Compound; Symmetry; Functional; Result
orthorhombic Ce2CuScS5; Cmc21, No. 36; r²SCAN; "300 K effective density of valence-band states NV 4e+20 per cm³; spacing between the uppermost valence band and the next one of like spin 0.00 eV; energy separation between the spin-up and spin-down valence-band maxima 0.12 eV"
monoclinic Sr4Ca4Mn7TiO24; Cm, No. 8; r2SCAN+U; "300 K effective density of valence-band states NV 9.3e+19 per cm³; spacing between the uppermost valence band and the next one of like spin 0.02 eV; energy separation between the spin-up and spin-down valence-band maxima 0.05 eV"
orthorhombic GaVO3; Pnma, No. 62; r2SCAN+U; "300 K effective density of valence-band states NV 2.3e+20 per cm³; spacing between the uppermost valence band and the next one of like spin 0.00 eV; energy separation between the spin-up and spin-down valence-band maxima 1.66 eV"
monoclinic C5H11GdO8; P21/m, No. 11; r2SCAN+rVV10; "300 K effective density of valence-band states NV 6.5e+20 per cm³; spacing between the uppermost valence band and the next one of like spin 0.00 eV; energy separation between the spin-up and spin-down valence-band maxima 0.11 eV"
tetragonal CaCdUF8; I-4m2, No. 119; r2SCAN+U; "300 K effective density of valence-band states NV 2.4e+21 per cm³; spacing between the uppermost valence band and the next one of like spin 0.00 eV"
triclinic C16H28N2NiO8; P-1, No. 2; r2SCAN+rVV10; "300 K effective density of valence-band states NV 4.6e+20 per cm³; spacing between the uppermost valence band and the next one of like spin 1.05 eV; energy separation between the spin-up and spin-down valence-band maxima 0.84 eV"
triclinic RbCrBr3; P-1, No. 2; r2SCAN+U+rVV10; "300 K effective density of valence-band states NV 4.1e+20 per cm³; spacing between the uppermost valence band and the next one of like spin 1.01 eV; energy separation between the spin-up and spin-down valence-band maxima 0.02 eV"
Na4CrO4; P-1; r2SCAN+U; "300 K effective density of valence-band states NV 5.1e+20 per cm³; spacing between the uppermost valence band and the next one of like spin 0.01 eV; energy separation between the spin-up and spin-down valence-band maxima 2.14 eV"
triclinic CoP4O12; P-1, No. 2; r2SCAN+U; "300 K effective density of valence-band states NV 8.7e+20 per cm³; spacing between the uppermost valence band and the next one of like spin 0.00 eV; energy separation between the spin-up and spin-down valence-band maxima 0.02 eV"
C28H40Cl4N2Nb; P1; r2SCAN+rVV10; "300 K effective density of valence-band states NV 4.2e+20 per cm³; spacing between the uppermost valence band and the next one of like spin 0.69 eV; energy separation between the spin-up and spin-down valence-band maxima 0.74 eV"
Sc3VO6; R-3; r2SCAN+U; "300 K effective density of valence-band states NV 8.4e+20 per cm³; spacing between the uppermost valence band and the next one of like spin 0.02 eV; energy separation between the spin-up and spin-down valence-band maxima 2.37 eV"
trigonal LiAgUCl6; P-31c, No. 163; r2SCAN+U; "300 K effective density of valence-band states NV 4e+20 per cm³; spacing between the uppermost valence band and the next one of like spin 0.00 eV; energy separation between the spin-up and spin-down valence-band maxima 0.50 eV"
rhombohedral Rb4Sm3NpS8; R-3m, No. 166; r2SCAN+rVV10; "300 K effective density of valence-band states NV 1.1e+20 per cm³; spacing between the uppermost valence band and the next one of like spin 0.00 eV; energy separation between the spin-up and spin-down valence-band maxima 1.71 eV"
trigonal RbPdScCl6; P312, No. 149; r2SCAN+rVV10; "300 K effective density of valence-band states NV 8.2e+20 per cm³; spacing between the uppermost valence band and the next one of like spin 0.00 eV; energy separation between the spin-up and spin-down valence-band maxima 0.74 eV"
alpha-Mn2V2O7; P-1; r2SCAN+U; "300 K effective density of valence-band states NV 1.9e+20 per cm³; spacing between the uppermost valence band and the next one of like spin 0.02 eV; energy separation between the spin-up and spin-down valence-band maxima 2.02 eV"
triclinic KCuP3O9; P1, No. 1; r²SCAN; "300 K effective density of valence-band states NV 9.6e+20 per cm³; spacing between the uppermost valence band and the next one of like spin 0.94 eV; energy separation between the spin-up and spin-down valence-band maxima 0.69 eV"